We ran r²SCAN on Be on Ga's site at the Sb core of the 30° Shockley partial in GaSb [F-43m] (Burgers vector 1/6⟨112⟩, line along ⟨110⟩, glide plane (111), core structure: glide set, with its core atoms paired along the line, one defect per 17.3 Å of line) and found that its distance from Be to its nearest atom (in the bulk, charge -1) is 2.48 Å and its Löwdin charge of Be (in the bulk, charge -1) is 1.29 e.